Calculated properties

* HgSSeZn (Cc): HSE06 (remark: doubtful: it includes the strain energy of another functional's geometry) mixing energy relative to Hg2SSe and Zn2SSe in the I-42d structure 6.012 meV atom⁻¹